Simulation summary

crystal & symmetry & system & method & remark & result \\
\hline
the gas-phase ligand exchange Mo(CH2CHCH2)Cp(CO)2 + Si2H6 → MoHCp(CO)2 + CH2CHCH2SiH2SiH3 & - & - & ωB97X-D3(BJ) & - & entropy of reaction at 298 K and 1 bar 50.5 J/(mol K); ΔZPE_rxn -4.5 kJ mol⁻¹ \\
P + Rb system (two neutral atoms in free space) & - & lowest electronic state found, unrestricted calculation & scalar-relativistic r2SCAN & - & net number of unpaired electrons at 1.1 Å 0.00; net number of unpaired electrons at 1.2 Å 0.00; net number of unpaired electrons at 1.3 Å 0.00; net number of unpaired electrons at 1.4 Å 0.00; net number of unpaired electrons at 1.5 Å 0.00; net number of unpaired electrons at 1.6 Å 0.00 \\
the aqueous cleavage of the Al-O bond of Al(OH)2(H2O)-OSi(OH)3 (a cluster model of a silicate of Al) by water & - & 3 further explicit waters, in pure water, hydrolysis & DLPNO-CCSD(T)/CBS//B3LYP-D4 plus ωB97M-V/SMD solvation & this method missed its lab check; the change with temperature is unreliable; the metal has fewer neighbors than in many solids, so may react far more easily than its film; the metal may hold too few waters; ωB97M-V's barriers on metals are below measured ones; forms with a further bridge, which can be much lower, were left out & log10 of the pseudo-first-order Eyring rate constant per bond in s⁻¹ at 80 °C in pure water 6.0; log10 of the pseudo-first-order Eyring rate constant per bond in s⁻¹ at 160 °C in pure water 5.4 \\
O vacancy plus 2 H near the a-SiO2/a-InGaZnO4 heterointerface, model 2 & - & 5.7 Å from interface 2 on the amorphous SiO2 side & DFT (r2SCAN) & one site in one model; not checked against measurements & total energy gain from adding 2 free H atoms, charge state +2 throughout 4.56 eV; total energy gain from adding 2 free H atoms, charge state 0 throughout 6.87 eV; binding energy against dissociation into 2 free H atoms (positive = bound), at EF = EC of amorphous InGaZnO4 6.39 eV \\
monoclinic gallium oxide & - & F_O-Va_Ga pair, charge -1, spin 1/2, on the Ga site with 4 O at a mean 1.84 Å and the O site with 3 Ga at a mean 1.91 Å, about Cs symmetry, nucleus: Ga with 4 O at 1.82 to 1.86 Å, 4.28 Å from the atom with the most spin & r2SCAN on HSE06 geometries & - & ⁶⁹Ga quadrupole coupling constant 15.4 MHz; spin-up minus spin-down electron count in the atom's Voronoi cell 0.000 electrons \\
the gas-phase dissociative ionization e⁻ + CCl2 → CCl⁺ + Cl + 2 e⁻ & - & - & ωB97M-V//ωB97X-D3(BJ) & - & thermodynamic threshold (T = 0 K) 12.14 eV \\
isolated Al adatom on the clean, W-terminated WC(0001) surface & - & unreacted with the surface & RPBE & the same calculation in r2SCAN+rVV10 missed its lab check & energy required to remove the adatom from the surface to vacuum as a free atom 2.78 eV \\
osmium (Os) & P63/mmc & migration of the osmium vacancy, self-diffusion & PBEsol on r2SCAN geometries & - & activation energy of diffusion with equilibrium vacancies 6.74 eV \\
cadmoselite (cadmium selenide) & - & W_i & r2SCAN+rVV10 with HSE06 band edges & a lower state may be missing; a further charge may be stable & most positive stable charge state 3 e; lowest stable charge state 1 e \\
CH3N(CH3)CHO* → CH3N(CH3)CO* + H* on Cu(111) & - & - & rev-vdW-DF2 & this method missed its lab check & reaction barrier measured from the adsorbed reactant 1.08 eV; transition-state energy referenced to the vapour-phase reactant 0.44 eV \\
Si segregated to the coincidence interface between Mo(110) and N-terminated wurtzite AlN(000-1) & - & substituting at the Mo site of greatest compression, areal density one solute per 0.84 nm², 6:5 cell matching, rotation angle 19.5°, AlN in-plane strains of 1.4% and -0.6% & DFT (r2SCAN) & not checked against measurements; an idealized interface, with no sites tried inside the AlN & solute binding energy relative to a substitutional site in bulk Mo, negative if bound -0.07 eV \\
a-In–Ga–Zn–O with cation ratio In:Ga:Zn = 2:1:1 & - & O atom (bonded to 1 In, 1 Ga and 1 Zn at 1.80 to 2.17 Å), pristine, quenched model 3 & r2SCAN with semicore states & such values missed their lab check; a learned potential made the glass & oxygen-17 quadrupolar coupling C_Q 3.85 MHz \\
amorphous InGaZnO4 generated with a cooling rate of 270 K/ps & - & Zn atom (bonded to 4 O; 2.92 Å from the defect) at an O vacancy (charge +2; the missing O was bonded to 1 In and 3 Zn; nearest metals Zn at 1.9 Å, Zn at 2.1 Å, In at 2.6 Å, Zn at 2.9 Å and Ga at 3.3 Å) & DFT (r2SCAN) & such values missed their lab check; a learned potential made the glass; includes a lasting rearrangement of the glass & ⁶⁷Zn NMR quadrupolar coupling parameter C_Q 21.2 MHz; quadrupolar asymmetry parameter ηQ 0.88 \\
amorphous HfO2 with 6.7 OH per nm² & - & HfCl4 adsorbed on a full inhibitor layer of butylamine (bound by BuNH2 + OH* → C4H10N* + H2O; 4.2 per nm²), less one molecule per cell,, 1.19 nm² cell, gas at 10 Pa & transition-state theory on optB88-vdW//r2SCAN+rVV10 & not checked against measurements; one patch of a glass that a learned potential made; with estimated vibrations & common logarithm of the fraction of sites occupied by the intact molecule at equilibrium at 250 °C, disregarding reactions 0.0 \\
a-Si3N4 with 4.3 NH2/nm² and 4.3 NH/nm² & - & reaction [C5H7O2]* + Ru(EtCp)(dmpd) → dmpd* + [C5H7O2]Ru(EtCp) (Ru(EtCp)(dmpd) = (2,4-dimethylpentadienyl)(ethylcyclopentadienyl)ruthenium) at a full inhibitor layer of acetylacetone (enol) (bound by Hacac + NH2* → C5H7O2* + NH3; 3.4 per nm²), less one molecule per cell,, lateral cell area 1.16 nm², under 10 Pa of gas & transition-state theory on optB88-vdW//r2SCAN+rVV10 & not checked against measurements; crowded by its periodic images; from a constrained structure, not a true saddle; its edge-sharing tetrahedra may be unusually reactive; one patch of a glass that a learned potential made; the slab has a lower form; with estimated vibrations & log10 of the surface reaction rate constant relative to the adsorbed state, k in s⁻¹, T = 250 °C -53.7 \\
stack of two identically oriented MoS2 monolayers gliding from the AbA BcB to the AbA CaC arrangement & - & with +4% biaxial strain applied, stacking notation starts at the bottom, capitals mark anions & rev-vdW-DF2 & not checked against measurements; sensitive to the choice of valence shells & interlayer binding energy 22.06 meV/Å²; interlayer sliding barrier 18.83 meV per unit cell; E_barrier/A for interlayer sliding 2.009 meV/Å²; maximum interlayer shear stress 536 MPa \\
combined attack of HF and H3O⁺ on a Si(OH)F2-OSiH3 cluster representing SiO2 with Si–O bond rupture in aqueous medium & - & associative route in 1 M pre-associated etchant with 3 extra explicit solvent waters & r2SCAN-D4/SMD//B3LYP-D4 & this method missed its lab check & ΔG of the reactant complex vs. separated reactants (25 °C) 27.1 kJ mol⁻¹; G(TS1) − G(separated reactants) for Si–F bond formation with H transfer at 25 °C 43.7 kJ mol⁻¹; Gibbs free energy at 25 °C of adduct intermediate Int1 referenced to the infinitely separated reactants 23.4 kJ mol⁻¹; Gibbs free energy change from the isolated reactants to the second transition state (hydrogen transfer) at 25 °C 29.7 kJ mol⁻¹; ΔG(IM2) relative to isolated reactants (adduct, T = 25 °C) 25.4 kJ mol⁻¹; ΔG(separated reactants → Si-O cleavage TS3) at 25 °C 33.2 kJ mol⁻¹ \\
Br + W system (two neutral atoms in free space) & - & lowest electronic state found, relative to the separated-atom limit & scalar-relativistic MP2 & not checked against measurements; lacks spin-orbit coupling, which matters here & interaction potential at an internuclear distance of 1.1 Å 131.7 eV; interaction potential at an internuclear distance of 1.2 Å 85.33 eV; interaction potential at an internuclear distance of 1.3 Å 54.15 eV; interaction potential at an internuclear distance of 1.4 Å 34.03 eV; interaction potential at an internuclear distance of 1.5 Å 20.91 eV; interaction potential at an internuclear distance of 1.6 Å 12.11 eV \\
a shorted capacitor of polar (Pca21) Hf0.5Zr0.5O2 (001) between W(110) electrodes & - & 8 cation planes thick, ordered alloy, at +2% biaxial strain, bcc W strained to fit the film, abrupt single-domain model, polarization counted from cubic fluorite & PBEsol on r2SCAN+rVV10 geometries & not checked against measurements & internal electric field along the film normal (positive along the polarization) 1.8 MV/cm \\
HF-assisted hydrolysis of the Ge–F bond of [GeF4-F]⁻ in aqueous solution & - & 1 M etchant, 3 more waters treated explicitly, associative channel & ωB97M-V/C-PCM//B3LYP-D4 & this method missed its lab check & ΔG‡(25 °C, largest rise from reactants or any earlier minimum) 60.4 kJ mol⁻¹; per-bond log10 TST rate (rate in s⁻¹) for 1 M etchant at T = 25 °C 2.2 \\
amorphous AlN & - & reaction Al-N + H2 → Al-H + H-N of one molecule with one Al-N bond, at one 1.9 Å bond picked as typical, with the attacked Al bonded to 4 N, and the leaving N to 4 Al at angles of 112°, 116° and 121° to the bond & r2SCAN+rVV10 & this method missed its lab check on reaction energies; a learned potential made the glass; other bonds change too; the search is unsure in glasses with a metal; the attacked bond doesn't fully break & reaction free energy (25 °C, 1 bar of each gas) 1.25 eV; reaction free energy (400 °C, 1 bar of each gas) 1.75 eV; reaction free energy (900 °C, 1 bar of each gas) 2.42 eV \\
elementary step CH3CCCCH3* + O* → CH3CCCCH2* + OH* on Mo(110) & - & - & RPBE//rev-vdW-DF2 & not checked against measurements & ΔE_rxn (species adsorbed separately) 1.09 eV \\
a-In–Ga–Zn–O with cation ratio In:Ga:Zn = 5:1:6 & - & H atom (of a hydroxyl; nearest O at 0.971 and 2.73 Å; its O has Zn at 1.99 Å (which has 4 O), Zn at 2.08 Å (4 O), In at 2.35 Å (6 O)) at interstitial H (charge -1; as a hydroxyl; nearest metals Zn at 2.4 Å, Zn at 2.5 Å, In at 2.7 Å, Zn at 2.9 Å and Zn at 3.3 Å) & HSE06 on r2SCAN geometries & such values missed their lab check, which had only other elements; a learned potential made the glass; it may ionize in a larger cell; metals trap two of the electrons, and in HSE06 such forms are almost never as stable as charge +1 & nuclear quadrupole coupling constant C_Q of ²H 0.290 MHz; quadrupolar asymmetry parameter ηQ 0.01 \\
amorphous Si28B24N54C8H10 cell representing SiBCN with 8 at.% H & - & reaction Si-N + H2 → Si-H + H-N of one molecule with one Si-N bond, at one 1.9 Å bond picked for a low product, with the attacked Si bonded to 3 N and 1 C, and the leaving N to 1 B and 2 Si at angles of 103° and 154° to the bond, before the molecule comes & r2SCAN+rVV10 & the glass is a bond-switching model & q_Bader(attacked Si) 2.91 e; Bader charge q(N) of the leaving atom -2.28 e \\